iridium (space group Fm-3m, cubic), tensile axis [111], superimposed isotropic tension held at 2 GPa, remaining stresses relaxed, with the hydrostatically expanded crystal as the stress and strain reference by DFT-r2SCAN (remark: past the first instability in r2SCAN) → distance between the Ir-Ir neighbours that the load stretches most (at 22.5% tensile strain) 3.120 Å